{"formula": "Ge4SSe2Te", "sg": "Pm", "xc": "GW (G0W0@PBE)", "calculated band gap [eV]": 0.87}
{"formula": "trigonal ordered Cd0.5Zn0.5Se0.25S0.25Te0.5", "sg": "P3m1, #156", "xc": "revPBE", "calculated band gap [eV]": 0.97}
{"formula": "Al2PAs", "sg": "R3m", "case": "+2.4% biaxial strain in the (0001) plane", "xc": "DFT-LDA", "calculated band gap [eV]": 1.22}
{"formula": "GeSb2SeTe3", "case": "two-dimensional crystal, +1% uniaxial strain along a shortest lattice vector", "xc": "HSE", "remark": "doubtful: the step to a band edge, which was taken from another method's bands, may not hold here", "calculated band gap [eV]": 0.52}
{"formula": "WS2", "sg": "P63/mmc", "case": "-2% biaxial strain in the (0001) plane", "xc": "GW (G0W0@LDA)", "calculated band gap [eV]": 1.30, "experiment": "WS2 (P63/mmc): band gap 1.3 eV (single crystal, p-type)"}
{"formula": "Be3Mn", "sg": "Pm-3m", "xc": "DFT-LDA", "calculated band gap [eV]": 0.00}
{"formula": "InB2As3", "sg": "P3m1", "xc": "HSE", "calculated band gap [eV]": 0.00}
{"formula": "SeTaTe", "case": "two-dimensional crystal", "xc": "GGA-PBEsol", "calculated band gap [eV]": 0.00}